Computed values

Hf2ON2 (I4/mmm), H interstitial defect (H_i), at the defect's most favorable μ limit / r2SCAN with HSE06 band edges / charge-state +1 formation energy (EF at the VB maximum): -0.37 eV / charge-state -1 formation energy (EF at the VB maximum): 4.25 eV
CdCuAgSiSe4 (I-4), P replacing Si (P_Si), at the defect's most favorable μ limit / r2SCAN with HSE06 band edges / charge-state +1 formation energy (EF at the VB maximum): 0.77 eV / charge-state 0 formation energy (EF at the VB maximum): 1.90 eV / charge-state -1 formation energy (EF at the VB maximum): 3.33 eV